DFT results

crystal; space group; case; method; remark; nearest I–Pt separation [Å]
Pt; Fm-3m, cubic; I at an interstitial site (I_i), another low site, I next to 6 Pt, 1.97 Å from the nearest ideal Pt site; r2SCAN; run without spin, though r2SCAN would give the crystal moments; 2.42